Calculations on Ta3Si4C5Ge2 (Cm, monoclinic) with MACE-MPA-0 (machine-learned potential) (remark: without LO-TO splitting) yield a highest zone-center phonon frequency of 673 cm⁻¹.
With MACE-MPA-0 (machine-learned potential), we obtain for TaNbCo6 (P4/mmm, tetragonal) (biaxially strained by +0.8% in the (001) plane) a volume of 12 Å³ per atom.
With PET-MAD-S 1.6+D3(BJ) (machine-learned potential), we obtain for Al4P3Sb (Amm2) a volume of 22 Å³ per atom.
Calculations on Zn2NCl (P3m1, trigonal) (biaxially strained by +2% in the (0001) plane) with PET-MAD-S 1.6+D3(BJ) (machine-learned potential) yield a volume of 17 Å³ per atom.
With PBEsol, we obtain for Y2Sc2InN5 (I4mm, tetragonal) (biaxially strained by -2% in the (001) plane) a lattice constant a of 3.244 Å, a lattice constant c of 23.88 Å, a density of 5.982 g/cm³, a mean distance to the nearest neighbour of 2.234 Å, a shortest distance from N to its first shell of neighbours of 2.141 Å and a longest distance from N to its first shell of neighbours of 2.742 Å.
Calculations on Na2PtH6 (Fm-3m, cubic) (biaxially strained by +3% in the (001) plane) with PBEsol yield an energy relative to the unstrained cell of 2.471 meV/atom and a mean in-plane stress, positive in tension of 1.370 GPa.
With PBE, we obtain for ScPb2TaO6 (C2/m, monoclinic) (remark: doubtful: it includes the strain energy of another functional's geometry) a formation energy of -2.4 eV per atom.
With PBEsol, we obtain for Ta2WCN2 (Pm, monoclinic) (+2.4% [001] uniaxial strain) a volume of 11 Å³ per atom.